Computed values

| compound | symmetry | system | theory | remark | result | measured |
|---|---|---|---|---|---|---|
| RbSmSe4 | P4/nbm | (110) surface | r2SCAN+rVV10 | - | surface formation energy 0.6 J m-2 | - |
| Pd2Rh7Pr3 | #166 | - | r²SCAN | - | E_form -0.6 eV/atom | - |
| D022-Ga3Ti | - | - | r²SCAN | - | product λ⟨ω²⟩ of EPC constant and mean square phonon frequency 110 meV²; logarithmic average phonon frequency ω_log in r2SCAN, including any spin-orbit correction 18.8 meV | - |
| ThYN2 | #123 | - | the Boltzmann equation for a metal (on r2SCAN's electron-phonon coupling, with PBEsol's spin-orbit correction) | - | electron λ_mfp (300 K, r2SCAN, any SOC correction applied) 10.5 nm; phonon contribution to the electrical resistivity at room temperature 13.67 μΩ cm; ρ(300 K) for 8 nm × 8 nm wire (r2SCAN, SOC-corrected where applicable) 27.8 μΩ cm; r2SCAN Drude scattering time τ of electrons at room temperature, including any SOC correction 11.8 fs; ρ_max/ρ_min over directions (r2SCAN, SOC-corrected where applicable) 1.03; electrical resistivity due to phonon scattering at room temperature in the direction of highest conductivity (r²SCAN plus any spin-orbit coupling correction) 13.54 μΩ cm | - |
| In2MgLi5 | #132 | - | r²SCAN | - | E_form -0.3 eV/atom | - |
| YNi2Ge2 | I4/mmm | - | r2SCAN+rVV10 | - | volume per atom 16 Å^3/atom | - |
| AuPt2Ir | #123 | - | G0W0 from r2SCAN | - | hot-electron lifetime at 2 eV (G0W0) 4.6 fs; G0W0 electron inelastic mean free path at 2 eV 5.8 nm; G0W0 electron inelastic mean free path at 5 eV 2.7 nm; inelastic lifetime τ of 2 eV holes in the G0W0 approximation 3.6 fs; hole λ_inel (2 eV, G₀W₀) 1.7 nm | - |
| Fe8Si | #139 | (321) facet | r²SCAN | - | surface formation energy 2.4 J m-2 | - |
| Zr4Sr3BaSe12 | #6 | (10-1) facet | r²SCAN | - | surface formation energy 0.4 J m-2 | - |
| ordered Sr0.2Ca0.8O | #12 | - | r²SCAN | - | D_calc 3.77 g/cc; E_compound − E_competing phases 20 meV atom⁻¹; E_coh per atom 5.58 eV/atom | - |
| PtZnNa2O4 | #13 | (10-1) facet | r²SCAN | - | surface formation energy 1.1 J m-2 | - |
| Au3PTe2S2 | #31 | non-spin-polarized | r²SCAN | - | E_form 0.0 eV/atom | - |
| BiLa4Te7 | #115 | - | r2SCAN+rVV10 | - | calculated band gap 0.0 eV | - |
| MnP2O6 | C2/c | - | r2SCAN+U | - | bulk modulus 77 GPa | - |
| VMg2N3 | #36 | - | HSE | - | calculated smallest valence-to-conduction band separation at the same k-point 3.42 eV | - |
| BaCu2O2 | I41/amd | - | r²SCAN | - | max. principal κ_L (300 K, BTE, r2SCAN) 3.21 W/m-K | - |
| chalcopyrite GaCuTe2 | - | - | r2SCAN+rVV10 | - | D_calc 5.98 g/cc; E_compound − E_competing phases -34 meV atom⁻¹; E_coh per atom 3.35 eV/atom | density = 5.95 g/cm³ (chalcopyrite, 298 K), cohesive energy = 3.239 eV per atom (heat of atomization) |
| Ag3VO4 | C2/c | - | r2SCAN+rVV10 | - | D_calc 6.46 g/cc; E_compound − E_competing phases -38 meV atom⁻¹; E_coh per atom 4.50 eV/atom | - |
| 2H-ScCuO2 | - | temperature: 300, bands: hse06, carriers: holes, doping: 19 | r2SCAN's bands fitted to HSE06's (with spin-orbit coupling) | - | bandgap of the input band structure (HSE06 with SOC) 3.66 eV | - |
| pyrochlore Hf2La2O7 | #227 | - | r2SCAN0 | without LO-TO splitting | highest Γ-point phonon frequency 777 cm⁻¹ | highest zone-centre phonon = 755 cm⁻¹ (pyrochlore, powder, highest Raman-active mode, F2g, Raman spectroscopy) |
| CaMg2Bi2 | P-3m1 | - | r²SCAN | - | E_form -0.7 eV/atom | - |
| CuCd2 | Fddd | - | isotropic Eliashberg theory in r2SCAN | - | r2SCAN-based isotropic Migdal–Eliashberg critical temperature corrected for spin-orbit interaction where applicable 0.0 K | - |
| Nb5GaB2 | I4/mcm | - | r²SCAN | - | E_form -0.6 eV/atom | - |
| chalcopyrite AlAgSe2 | - | - | HSE | - | κ_lat (a axis, 300 K, HSE06 BTE) 1.23 W/m-K; lattice contribution to the thermal conductivity along b at room temperature (Boltzmann transport, HSE06 hybrid functional) 1.23 W/m-K; κ_L along c at room temperature (HSE06, phonon BTE) 1.04 W/m-K; cutoff MFP giving half of the total lattice thermal conductivity at room temperature by the BTE with the HSE06 hybrid functional 33.3 nm; average isotopically pure lattice thermal conductivity at room temperature (BTE, HSE06) 1.17 W/m-K; 4ph share of the total scattering rate of heat-carrying phonons at room temperature (HSE06 phonon BTE) 26.6 % | - |